DFT results

| compound | system | functional | remark | result |
|---|---|---|---|---|
| Gd,Ce-codoped polar orthorhombic (Pca2_1) Hf0.5Zr0.5O2 with Gd on 12.5% and Ce on 6.25% of the cation sites and compensating vacancies on 3.12% of the O sites | zero external stress, random alloy modelled by one Hf13Zr13Gd4Ce2O62 SQS | HSE06 | not checked against measurements; the polar phase is strongly distorted; a more distorted form of the stress-free polar phase is lower | lattice constant a 5.256 Å; cell parameter b 5.139 Å; c-axis lattice constant 5.156 Å |
| Ca/Hf co-doped rocksalt Al0.75Sc0.25N with 2.08% Ca and 2.08% Hf on the cation sites | zero external stress, random alloy modelled by one Al34Sc12HfCaN48 SQS | LDA | not checked against measurements | lattice constant a 4.168 Å |